Crystal; Space group; System; Functional; Remark; Result; experiment
trigonal W₂Sn₃S₂Se₈; P3m1; -; LDA; doubtful: it includes the strain energy of another functional's geometry; enthalpy of formation -0.28 eV atom⁻¹; -
rhombohedral Sc₂PbZrO₆; R3; -; r2SCAN0; -; calculated band gap Eg 5.40 eV; -
orthorhombic MnFePt₂Ni₄; Pmm2; +1.6% biaxial strain in the (001) plane, other dimensions held; PBEsol; -; "D(E) averaged from about 0.2 eV below to about 0.2 eV above EF 0.811 states/eV per atom; spin polarization near the Fermi level -25.69 %; maximum local spin moment 3.431 μ_B; ⟨σ∥⟩ (tension positive) 7.121 GPa"; -
monoclinic C₆H₃Cl₃; C2/c; at 3 GPa; rVV10; -; reciprocal of the direction-averaged inverse hole effective mass 1.436 m₀; -
ZnTe; P6422; -3.6% biaxial strain in the (11-20) plane; M05; -; calculated smallest valence-to-conduction band gap at the same k-point 1.852 eV; unstrained ZnTe (cubic, F-43m): band gap 2.26 eV (300 K)
orthorhombic Zr₃Ir₂Cu; Cmmm; -4.5% uniaxial strain along [001]; r²SCAN; -; "D(E) averaged from about 0.2 eV below to about 0.2 eV above EF 0.671 states/eV per atom; uniaxial tensile stress (negative in compression) -1.384 GPa"; -
rhombohedral Cd₂CrAl₃O₈; R3̄m; on the lattice of Zn2CrAl3O8; r²SCAN; -; calculated band gap Eg 2.87 eV; -
orthorhombic YScGaN₃; Imm2; at 7.5 GPa; LDA (VWN); -; calculated smallest valence-to-conduction band gap at the same k-point 1.436 eV; -
YHf2NbO8; I-4m2; -; r²SCAN; -; mean atomic volume 13.5 A^3/atom; -
cubic TiRhCu₄; F4̄3m; -; PBEsol; -; D(E) averaged from about 0.2 eV below to about 0.2 eV above EF 0.747 states/eV per atom; -
Cu2ZnZrSe4; Ama2; -; PBEsol; -; mean atomic volume 20.8 A^3/atom; -
Mo2Ti3Hf2N7; R3m; -; PET-OMat-S (machine-learned potential); -; bulk elastic modulus 266 GPa; -